First-principles data

Within r²SCAN, the indium–vacancy complex (InCd–VTe) in CdTe (charge -1) (remark: the vacancy's electrons may be shared out unevenly) is found to have a Cd Bader charge (mean of 4 atoms, 4.9 Å from defect centre) of 0.59 e and a net Bader charge of one tellurium atom located 5.5 Å from the centre of the defect of -0.60 e.